First-principles data

Ta3Ir5 [Cmmm], neutral Ir-on-Ta antisite (next to 10 Ir and 2 Ta), 32-atom cell
functional: r²SCAN
mean density of states in a window of roughly ±0.4 eV centred on E$_{F}$: 0.560 states/eV per atom

Ba6AgN [R-3], neutral Ba vacancy, 32-atom cell
functional: HISS
mean density of states in a window of roughly ±0.4 eV centred on E$_{F}$: 0.866 states/eV per atom

Mo$_{2}$Ta [Fd$\bar{3}$m]
functional: r2SCAN+SOC
mean density of states in a window of roughly ±0.4 eV centred on E$_{F}$: 0.863 states/eV per atom

AuSb$_{2}$F$_{12}$ [P$\bar{1}$]
functional: rev-vdW-DF2
mean density of states in a window of roughly ±0.4 eV centred on E$_{F}$: 0.182 states/eV per atom

Cu$_{16}$Au$_{15}$V [I4/mmm]
functional: r²SCAN
mean density of states in a window of roughly ±0.4 eV centred on E$_{F}$: 0.328 states/eV per atom
spin polarization around the Fermi energy: 13.62 %
maximum local spin moment: 2.522 Bohr magnetons

Chevrel-phase BiMo$_{6}$Se$_{8}$
functional: MS-PBEl
mean density of states in a window of roughly ±0.4 eV centred on E$_{F}$: 0.388 states/eV per atom

NiCu$_{3}$IrTa [R3m]
functional: HSE
mean density of states in a window of roughly ±0.4 eV centred on E$_{F}$: 0.408 states/eV per atom
polycrystalline shear modulus in the Voigt-Reuss-Hill approximation: 86.80 GPa
Hill-averaged Young's modulus: 231.3 GPa
highest Γ-point phonon frequency of the simulation cell: 406.8 cm-1
mixing enthalpy with respect to F$\bar{4}$3m TaIrCu$_{4}$ and F$\bar{4}$3m TaIrNi$_{4}$: 28.43 meV atom⁻¹
ν$_{VRH}$: 0.332

Al$_{5}$Mg$_{7}$Ba [Cm], $\mathrm{V_{Al}}^{×}$ defect (next to 3 Al and 7 Mg), 26-atom cell
functional: r²SCAN
mean density of states in a window of roughly ±0.4 eV centred on E$_{F}$: 0.372 states/eV per atom

ZnCuIrSr [R3m]
functional: GGA-PBEsol
mean density of states in a window of roughly ±0.4 eV centred on E$_{F}$: 0.460 states/eV per atom

Zr$_{3}$HfN$_{4}$ [P4/mmm], $\mathrm{O_{N}}$ defect (next to 6 Zr), 1 in 16
functional: r²SCAN
mean density of states in a window of roughly ±0.4 eV centred on E$_{F}$: 0.334 states/eV per atom

Rh$_{2}$PtCdO$_{6}$ [Cmmm]
functional: GGA-PBEsol
mean density of states in a window of roughly ±0.4 eV centred on E$_{F}$: 0.623 states/eV per atom

Fe$_{8}$Mo$_{3}$Sc [P3m1], $\mathrm{V_{Mo}}^{×}$ defect (next to 12 Fe, 3 Mo and 1 Sc), 36-atom cell
functional: GGA-PBEsol
remark: doubtful
mean density of states in a window of roughly ±0.4 eV centred on E$_{F}$: 1.317 states/eV per atom
spin polarization around the Fermi energy: -3.09 %
net spin magnetisation per cell: 13.92 Bohr magnetons
maximum local spin moment: 1.286 Bohr magnetons